Calculated properties

HISS run on NiAu7 (Fm-3m, no. 225), neutral vacancy on the gold sublattice (V_Au) (next to 12 Au), 32-site supercell (remark: doubtful: the average over energy may be far from the value at the Fermi level itself, and can even change the other way) finished: density of states within about 0.4 eV of the Fermi energy = 0.277 states/eV per atom
HSE06 hybrid DFT run on HfZrTi2As2 (Cmcm, no. 63) finished: volume per atom = 17.3 A^3/atom
GGA-PBEsol run on K4In3GaS8 (P1, no. 1) finished: volume per atom = 27.2 A^3/atom
HSE06 hybrid DFT run on Ir2Co3 (110) (I4/mmm, no. 139), film thickness 5.6 Å finished: density of states within about 0.2 eV of the Fermi energy = 0.426 states/eV per atom, spin polarization near the Fermi level = -16.60 %, highest spin magnetic moment among all atomic sites = 2.150 Bohr magnetons
MACE-MPA-0 (machine-learned potential) run on Pt5CdP (P4/mmm, no. 123), neutral phosphorus-on-platinum antisite defect (P_Pt) (11-fold site), relative to the pure elements, supercell of 28 atoms finished: E_form = 0.94 eV
MACE-MPA-0 (machine-learned potential) run on Ge11Si (Pm, no. 6), neutral vacancy on the silicon sublattice (V_Si), supercell size: 48 atoms, chemical potential limit: Si-rich finished: E_form = 1.77 eV
HSE12s run on Ba2CuGa7 (Cmm2, no. 35) (remark: doubtful) finished: density of states within about 0.4 eV of the Fermi energy = 0.300 states/eV per atom
r2SCAN+D3(BJ) run on Zr2Pt2SSe7 (P3m1, no. 156), antimony substituting for selenium (Sb_Se) (site 3 of 7), site fraction 1/21 finished: density of states within about 0.4 eV of the Fermi energy = 0.205 states/eV per atom